Calculated properties

formula  case  method  remark  net growth per cycle (GPC) of Ir at 400 °C [atoms/nm²]
thermal ALD of iridium on Ir(111) with IrCl3 as the precursor, followed by O2 and then CH3OH  doses: 10 Pa for 2 s then 100 Pa for 10 s then 100 Pa for 10 s, with 5 s purges  a mean-field microkinetic model on rev-vdW-DF2 (worse than guessing on published processes)  this model missed its lab check; by-products leave only because the model's crowding weakens their binding; unlimited, CVD-like growth from an endless supply of gas, with solid C favoured; the outcome rests on a by-product's vapour pressure, which is very unsure; growth may be false, as a reactant would probably just condense  1000